Computed values

- ZrCu₇Al₅ [Cm]: LDA DOS near EF (about ±0.4 eV) 0.293 states/eV per atom
- Hf₃AlP [Cmcm]: MS-B86bl (remark: doubtful: it includes the strain energy of another functional's geometry) formation energy per atom -0.63 eV atom⁻¹
- LaCu₂SnSb [Cmme], Zn_Cu center (5-fold site), site fraction 1/12: r2SCAN+SOC DOS near EF (about ±0.4 eV) 0.228 states/eV per atom
- Sr₂Cu₄GaSn₃ [P4̄m2], neutral Ga_Sn center (4-fold site), 30-atom supercell, elemental reference states: TM (remark: doubtful: it includes the strain energy of another functional's geometry) energy of formation 0.35 eV
- (1 0 0) CaCoPdGe₂ surface [I4̄m2], slab thickness = 4.1 Å: HSE06 DOS near EF (about ±0.2 eV) 0.422 states/eV per atom, spin polarization P close to the Fermi level 21.10 %, maximum atom-resolved spin moment 1.857 Bohr magnetons
- Pd₆Pt₂ZnCd₃ [I4mm]: HSEsol average volume per atom 15.3 Å^3/atom
- HgSe, sheet: HSE03 ionization potential 5.48 eV
- (112̄0) Pt₂Pd₇ surface [P3̄1m], slab thickness = 7.1 Å: HSE06 calculated Eg 0.00 eV
- La₃NPSb [P2₁/m], Ce_La center (16-fold site), site fraction 1/12: HSE06 calculated E_LUMO − E_HOMO 0.000 eV
- TiMoMn₄ [F4̄3m], Sc_Ti center, site fraction 1/4: HSE06 DOS near EF (about ±0.4 eV) 0.760 states/eV per atom
- Cs2NaTiCl6 [Fm-3m]: PBEsol lowest zone-center optical phonon frequency (negative if imaginary) 47.03 1/cm
- Hg₂ZnTe₃ [I4̄m2], Bi_Te center (next to 4 Hg), site fraction 1/15: LDA calculated E_LUMO − E_HOMO 0.000 eV
- PtSnSe [Pca2₁]: r2SCAN (remark: doubtful: it includes the strain energy of another functional's geometry) formation energy per atom -0.64 eV atom⁻¹
- HfZr2S5Te [P1]: HSE06+D3 orientationally averaged effective hole mass (harmonic average) 0.379 m0, ΔE_mix vs. R3 Hf₃S₅Te and R3 Zr₃S₅Te 0.608 meV per atom
- (112̄0) SrVZnF₆ surface [P312], slab thickness = 10.8 Å: r2SCAN maximum atom-resolved spin moment 2.424 Bohr magnetons
- Sc3Sb2Te [C2/m]: PBEsol (remark: doubtful: it relaxed to a cell whose proportions differ from the given one's by over 8%) average volume per atom 24.4 Å^3/atom
- (1 1 0) VCrMnGe surface [F4̄3m], slab thickness = 8.1 Å: r2SCAN+rVV10 (remark: doubtful) work function Φ 4.70 eV
- Pt₂AgZn₂, (100)-cut slab, ca. 7 Å thick, in the ordered crystal's own setting, outermost Pt sites occupied by Pd: HSE06 work function Φ 4.32 eV
- Si2Te [Cmcm]: rVV10 average volume per atom 26.4 Å^3/atom
- HfZrCS [P-3m1], Te substituting for S, 1 in 8: r2SCAN+SOC (remark: doubtful: it includes the strain energy of another functional's geometry) substitution energy E_sub 2.94 eV
- TaRuRh₂ [Cmcm]: SOGGA average volume per atom 14.1 Å^3/atom
- CdHg₃S₂TeSe [Amm2]: PBEsol modulus of rigidity (Hill average) 13.97 GPa, E_Hill 38.49 GPa, highest phonon frequency at q = 0 for the cell used in the calculation 261.0 1/cm, ΔE_mix vs. Amm2 CdHg₃S₂Te₂ and Amm2 CdHg₃S₂Se₂ 9.876 meV per atom, Poisson's ratio (Hill) 0.377, longitudinal sound speed in the polycrystalline material 3.134 km s⁻¹
- (1 1 0) MgLa₂O₄ surface [Cmce], slab thickness = 7.5 Å: r2SCAN ionization potential 4.73 eV
- Hf4S3Se3Te2 [Cm], P substituting for Se (site 2 of 3), 1 in 6: LDA DOS near EF (about ±0.4 eV) 0.206 states/eV per atom